{"compound": "underdense amorphous InGaZnO₄ of density 5.53 g/cm³", "system": "Ga atom (bonded to 4 O; 3.44 Å from the defect) at interstitial H (charge -1; as a hydroxyl; nearest metals In at 2.5 Å, In at 2.7 Å, Ga at 2.9 Å, In at 3.0 Å and Ga at 3.0 Å)", "method": "DFT (r2SCAN)", "remark": "such values missed their lab check; a learned potential made the glass; it may ionize in a larger cell; metals trap two of the electrons, and in HSE06 such forms are almost never as stable as charge +1; the sign means little, as η is near 1", "⁷¹Ga QCC (C_Q) [MHz]": 22.4, "electric field gradient asymmetry parameter": 1}